{"formula": "orthorhombic GaAl2N3", "sg": "Imm2", "case": "-1% biaxial strain in the (001) plane", "xc": "PET-MAD-S 1.6+D3(BJ) (machine-learned potential)", "V/N [Å³/atom]": 10.5}
{"formula": "IrPt2", "sg": "Immm", "xc": "PET-OMat-S (machine-learned potential)", "V/N [Å³/atom]": 15.2}
{"formula": "In2Al5As5Bi2", "sg": "R3m", "xc": "PET-MAD-S 1.6 (machine-learned potential)", "V/N [Å³/atom]": 27.0}
{"formula": "orthorhombic Ga2Al3P3Sb2", "sg": "Imm2", "xc": "PET-OMAD-S (machine-learned potential)", "V/N [Å³/atom]": 23.4}